Calculated properties

orthorhombic CaAg₅AlGa [Cmcm] / r2SCAN meta-GGA / formation energy: -0.1 eV per atom
orthorhombic Lu₆Zn₄CdSi [Cmmm] / PET-MAD-S 1.6 (machine-learned potential) / volume: 21 Å³ per atom
tetragonal MnNiGa₂ [P4/mmm], at the lattice parameters of MnPdGa₂ / MS-B86bl / net magnetic moment: 0.6 μB per atom
trigonal Hf₂Ni₃Si₄ [P3̄m1] / RPA@r2SCAN / formation energy: -0.3 eV per atom
rhombohedral LiGeP [R3m] / PET-OMat-S (machine-learned potential) / lowest optical phonon at the zone centre (negative if imaginary): 175.9 cm⁻¹
Au2AlBSe4 [I-4] / HSE06 hybrid DFT / theoretical smallest direct gap: 1.331 eV
Al5InP2As4 [P3m1] / r2SCAN meta-GGA / volume: 23 Å³ per atom
hexagonal Pt₂Si₃ [P6₃/mmc], ε_biax = +2% in the (101̄0) plane / r2SCAN meta-GGA / density of states within about 0.2 eV of the Fermi level: 0.268 states/eV per atom / mean in-plane stress, positive in tension: 5.178 GPa
rhombohedral La₂NiZrO₆ [R3̄] / r2SCAN+rVV10 (remark: not the ground state; doubtful: it includes the strain energy of another functional's geometry) / formation energy: -3.3 eV per atom
tetragonal Ti₂CrCoPt₂Al₂ [P4mm] / PET-OMat-S (machine-learned potential) / energy relative to the P-4m2 order: 45.13 meV/atom
hexagonal TaRuGe [P6̄m2] / WC / elastic Debye temperature: 353.7 K
CdCN2 [R-3m], +3.6% shear strain between [11-20] and [0001] / HSE12 / theoretical band gap: 4.0 eV
trigonal Ti₂W₇ [P3̄m1], +3.6% [11̄00] uniaxial strain / SCAN / density of states within about 0.2 eV of the Fermi level: 0.625 states/eV per atom
RhRu7 [Fm-3m] / r2SCAN meta-GGA / density of states within about 0.2 eV of the Fermi level: 0.954 states/eV per atom
orthorhombic CoPdB₂ [Pmc2₁] / HSEsol / theoretical band gap: 0.0 eV
triclinic BeZnSe₂ [P1] / HSE06 hybrid DFT / lattice constant a: 3.815 Å / lattice constant b: 6.611 Å / lattice constant c: 6.677 Å / density: 4.852 g/cm³ / mean distance to the nearest neighbour: 2.288 Å